Computed values

Sc5Sn3P (P63/mcm) by r2SCAN → magnetic moment 0.00 μ_B/atom
TaNbMoCr (F-43m) by r2SCAN → magnetic moment 0.00 μ_B/atom
tetragonal ZrCo$_{2}$Cu (#123) by r2SCAN → magnetic moment 0.20 μ_B/atom
tetragonal FeCo$_{4}$Al$_{3}$ (#123) by r2SCAN → magnetic moment 0.68 μ_B/atom
RuNiSr2O6 (P4/mnc) by r²SCAN+U → magnetic moment 0.40 μ_B/atom
tetragonal Ba$_{3}$Cu$_{2}$HgO$_{6}$ (#123) by r2SCAN → magnetic moment 0.00 μ_B/atom
orthorhombic Li$_{5}$CrCl$_{8}$ (#65) by r²SCAN+U → magnetic moment 0.21 μ_B/atom
orthorhombic RbCeMnTe$_{3}$ (#63) by r²SCAN+rVV10 → magnetic moment 0.00 μ_B/atom
cubic Gd$_{4}$RuCd (#216) by r2SCAN → magnetic moment 5.03 μ_B/atom
orthorhombic CaZrNi$_{10}$ (#47) by r2SCAN → magnetic moment 0.32 μ_B/atom
orthorhombic ThCo$_{2}$GeC (#63) by r2SCAN → magnetic moment 0.00 μ_B/atom
Na3Ce3TiS8 (R-3m) by r2SCAN → magnetic moment 0.20 μ_B/atom
rhombohedral Sc$_{2}$AlCrO$_{6}$ (#146) by r²SCAN+U → magnetic moment 0.00 μ_B/atom
TiCo4Zn (F-43m) by r2SCAN → magnetic moment 0.92 μ_B/atom
monoclinic K$_{5}$NaCe$_{2}$(SO$_{4}$)$_{6}$ (#12) by r²SCAN+U → magnetic moment 0.05 μ_B/atom
monoclinic Na$_{3}$YNp$_{2}$S$_{6}$ (#12) by r2SCAN → magnetic moment 0.67 μ_B/atom